{"formula": "amorphous InGaZnO4", "case": "Zn atom (neighbours O at 1.94, 1.95, 1.95 and 2.26 Å; nearest metal Zn at 3.15 Å; 2.22 Å from the defect) at an O vacancy (charge +2; the missing O was bonded to 2 Ga and 1 Zn; nearest metals Ga at 2.1 Å, Zn at 2.2 Å, Ga at 2.6 Å, Zn at 3.0 Å and In at 3.2 Å)", "xc": "LAK on r²SCAN geometries", "remark": "such values missed their lab check; a learned potential made the glass", "⁶⁷Zn quadrupolar coupling constant C_Q [MHz]": 28.2, "electric-field-gradient (EFG) asymmetry η": 0.07}